Simulation summary

| Compound | Symmetry | System | Method | Remark | Result |
|---|---|---|---|---|---|
| α-magnesium orthosilicate | - | +1.5% strain along [100], no Poisson relaxation | DFT-PBE | - | hole effective mass (harmonic mean over directions) 2.278 m_e; energy relative to the unstrained structure 1.139 meV/atom; stress along the uniaxial loading direction (positive for tension) 2.666 GPa |
| orthorhombic CaPbSn2O6 | Pmm2, #25 | - | DFT-PBE | doubtful | hole effective mass (harmonic mean over directions) 1.999 m_e |